First-principles data

At the r2SCAN level, the (110) surface of rock-salt AgCl [Fm-3m] (3.9 Å film) shows a calculated smallest direct gap of 2.301 eV. In experiments on bulk AgCl (Fm-3m), the smallest direct gap is 5.15 eV.

At the PBE level, HfZr2TaO8 [I-42m] (remark: doubtful: it includes the strain energy of another functional's geometry) shows an energy of mixing from HfZr3O8 and HfTa3O8 in the I-42m structure of -1.038 meV/atom.

According to r2SCAN, the TaW3 (0001) surface [R-3m, rhombohedral] (3.7 Å thick film) has a work function of 4.11 eV.

At the r2SCAN+rVV10 level, substitutional antimony on the tellurium site (site 2 of 4) in SnGeBi4Te8 [P-1, triclinic] (1 in every 16 substituted) shows a substitution energy of 0.79 eV.